Crystal	Symmetry	Method	Result
SrCaAs₂O₇	P-1	DFT-r2SCAN	shortest As–O bond length 1.66 angstrom; shortest Ca–O bond length 2.28 angstrom; shortest Sr–O bond length 2.50 angstrom
Y₂Rh₃Au intermetallic	R-3m	DFT-r2SCAN	shortest Rh–Au bond length 2.68 angstrom; shortest Y–Rh bond length 3.14 angstrom
NiAuS2	R-3m	DFT-r2SCAN	shortest Au–S bond length 2.30 angstrom; shortest Ni–S bond length 2.30 angstrom
calcium tin fluoride Ca₁₀Sn₆F	I-42m	DFT-r2SCAN	shortest Ca–F bond length 2.38 angstrom; nearest-neighbour Sn–Sn distance 2.90 angstrom; shortest Ca–Sn bond length 3.18 angstrom
Ag₅Au₆Bi intermetallic	Immm	DFT-r2SCAN	shortest Ag–Au bond length 2.84 angstrom; nearest-neighbour Ag–Ag distance 2.89 angstrom; shortest Ag–Bi bond length 3.03 angstrom
C₂H₁₂N₆O₆S₂Zn	Fdd2	r²SCAN+rVV10	shortest N–H bond length 1.01 angstrom; shortest C–N bond length 1.33 angstrom; shortest O–S bond length 1.50 angstrom; shortest Zn–O bond length 1.95 angstrom
C₁₄H₄S₁₂	P-1	r²SCAN+rVV10	shortest C–H bond length 1.08 angstrom; nearest-neighbour C–C distance 1.33 angstrom; shortest C–S bond length 1.74 angstrom
yttrium iridium aluminum boride Y₂Ir₅AlB₂	P4/mbm	DFT-r2SCAN	shortest Ir–B bond length 2.23 angstrom; shortest Ir–Al bond length 2.69 angstrom; shortest Y–B bond length 2.72 angstrom
lanthanum technetium silicide LaTcSi	P4/nmm	DFT-r2SCAN	shortest Tc–Si bond length 2.47 angstrom; shortest La–Tc bond length 3.04 angstrom
rubidium lithium thorium sulfide Rb₂Li₂ThS₄	C2/m	r²SCAN+rVV10	shortest Li–S bond length 2.44 angstrom; shortest Th–S bond length 2.78 angstrom; shortest Rb–S bond length 3.38 angstrom
Na2HfTe3O12	R-3m	DFT-r2SCAN	shortest Te–O bond length 1.88 angstrom; shortest Hf–O bond length 2.06 angstrom; shortest Na–O bond length 2.58 angstrom
Ag₂Nb₃TeS₆	Amm2	DFT-r2SCAN	shortest Nb–S bond length 2.46 angstrom; shortest Ag–S bond length 2.56 angstrom; shortest Te–S bond length 2.62 angstrom
sodium aluminum selenide Na₃AlSe₃	P2₁/c	r²SCAN+rVV10	shortest Al–Se bond length 2.34 angstrom; shortest Na–Se bond length 2.86 angstrom
Ag₈SiTe₆	Pmn2₁	r²SCAN+rVV10	shortest Si–Te bond length 2.49 angstrom; shortest Ag–Te bond length 2.71 angstrom
C₁₃H₁₃Br₃O₃	P-1	r²SCAN+rVV10	shortest C–H bond length 1.08 angstrom; shortest C–O bond length 1.20 angstrom; nearest-neighbour C–C distance 1.34 angstrom; shortest C–Br bond length 1.94 angstrom
cadmium gold fluoride CdAu₂F₁₂	C2/c	DFT-r2SCAN	shortest Au–F bond length 1.88 angstrom; shortest Cd–F bond length 2.23 angstrom